Calculated properties

According to PBE+D3(BJ), tetragonal ordered In0.5Al0.5Sb in P-4m2 (+0.5% uniaxial strain along [100]) has a lowest zone-center optical phonon frequency (negative if imaginary) of 47.64 1/cm. According to PBE+D3(BJ), trigonal WCrS2Se2 in P3m1 (-2% biaxial strain in the (0001) plane) has a lowest zone-center optical phonon frequency (negative if imaginary) of 32.76 1/cm.